Formula & Symmetry & Method & Result \\
\hline
Al₂Si₇As₂ & R3m & Boltzmann transport at a constant relaxation time (r²SCAN's bands fitted to HSE06's, with spin-orbit coupling) & power factor S²σ at optimal electron doping at 300 K for a relaxation time of 10 fs 11.3 μW/(cm K²); maximum n-type power factor along the best axis at 300 K (τ = 10 fs) 17.2 μW/(cm K²); maximum p-type power factor at 300 K (τ = 10 fs) 4.5 μW/(cm K²); maximum p-type power factor along the best axis at 300 K (τ = 10 fs) 7.7 μW/(cm K²); Seebeck coefficient S at 300 K and zero doping -182 μV/K; conductivity effective mass at an electron concentration of 10²⁰ cm⁻³ and 300 K 0.37 mₑ \\
WC-type HfS & P6̄m2 & Boltzmann transport at a constant relaxation time (r²SCAN's bands fitted to HSE06's, with spin-orbit coupling) & power factor S²σ at optimal electron doping at 300 K for a relaxation time of 10 fs 17.3 μW/(cm K²); maximum n-type power factor along the best axis at 300 K (τ = 10 fs) 18.2 μW/(cm K²); Seebeck coefficient S at 300 K and zero doping 38 μV/K; conductivity effective mass at an electron concentration of 10²⁰ cm⁻³ and 300 K 0.69 mₑ; n-type Seebeck coefficient S (CRTA, n = 10²⁰ cm⁻³, T = 300 K) -96 μV/K; inertial (conductivity) effective mass at 300 K with 10²⁰ holes/cm³ 0.17 mₑ \\
AgCuHgSnTe₄ & I4̄ & Boltzmann transport at a constant relaxation time (r²SCAN's bands fitted to HSE06's, with spin-orbit coupling) & power factor S²σ at optimal electron doping at 300 K for a relaxation time of 10 fs 3.4 μW/(cm K²); maximum n-type power factor along the best axis at 300 K (τ = 10 fs) 3.6 μW/(cm K²); maximum p-type power factor at 300 K (τ = 10 fs) 4.5 μW/(cm K²); maximum p-type power factor along the best axis at 300 K (τ = 10 fs) 4.9 μW/(cm K²); Seebeck coefficient S at 300 K and zero doping -164 μV/K; conductivity effective mass at an electron concentration of 10²⁰ cm⁻³ and 300 K 0.20 mₑ \\